{"compound": "ZnVAlO₄", "space_group": "Imma", "system": "neutral antisite vanadium on the Zn sublattice, simulation box of 28 atoms", "method": "r2SCAN meta-GGA", "electronic DOS in a window of about ±0.4 eV centered on the Fermi energy [states/eV per atom]": 0.191, "spin polarization ratio near the Fermi energy [%]": 100, "net spin magnetization integrated over the cell [Bohr magnetons]": 11, "largest atomic spin magnetic moment [Bohr magnetons]": 1.836}
{"compound": "HfTaV₂Ge₂", "space_group": "P4mm", "method": "DFT (PBEsol)", "electronic DOS in a window of about ±0.4 eV centered on the Fermi energy [states/eV per atom]": 0.484}
{"compound": "CaPd₄Au₈", "space_group": "C2/m", "system": "neutral interstitial O atom (Oᵢ), simulation box of 26 atoms", "method": "DFT (PBEsol)", "remark": "doubtful", "electronic DOS in a window of about ±0.4 eV centered on the Fermi energy [states/eV per atom]": 0.404}
{"compound": "Ti₃Zr₂C₂N₃", "space_group": "C2/m", "method": "r2SCAN meta-GGA", "electronic DOS in a window of about ±0.4 eV centered on the Fermi energy [states/eV per atom]": 0.316}
{"compound": "Y₄Zn₃Al", "space_group": "Pmmm", "system": "Hf atom occupying an Y lattice site (Hf_Y) (next to 2 Al and 6 Zn), 1/16 substitution", "method": "MS1", "electronic DOS in a window of about ±0.4 eV centered on the Fermi energy [states/eV per atom]": 0.696}
{"compound": "Ag₈PdZnAl₂", "space_group": "Cm", "system": "short dopant–dopant distance", "method": "HISS", "electronic DOS in a window of about ±0.4 eV centered on the Fermi energy [states/eV per atom]": 0.240}
{"compound": "TaNb₄Se₂S₂", "space_group": "C2/m", "method": "DFT-LDA", "electronic DOS in a window of about ±0.4 eV centered on the Fermi energy [states/eV per atom]": 0.532}
{"compound": "Ni2Pd2CuAg", "space_group": "P-1", "method": "DFT (PBEsol)", "electronic DOS in a window of about ±0.4 eV centered on the Fermi energy [states/eV per atom]": 1.352, "spin polarization ratio near the Fermi energy [%]": -43.84, "largest atomic spin magnetic moment [Bohr magnetons]": 0.552, "mixing enthalpy with respect to C2/m Pd₄CuAg and C2/m Ni₄CuAg [meV per atom]": 9.336}